According to HSE, Y2P4O13 (C2/c) has a calculated least direct gap of 7.49 eV. According to RPA, on RPBE's structures, a (110)-oriented surface of PdTl₂ (I4/mcm) (sites: 1) (remark: relaxed again to a volume 9% larger than its try's) has an adsorption energy of C in the RPA of 3.90 eV. According to r²SCAN+rVV10, the (100) surface of HoAsSe (Pnma) (remark: 4f levels left out) has an ionization potential of 5.9 eV. At the r²SCAN+rVV10 level, Sc₆Rh₇Al₁₆ (Fm-3m) shows a shear modulus of 74 GPa and a Young's modulus of 189 GPa.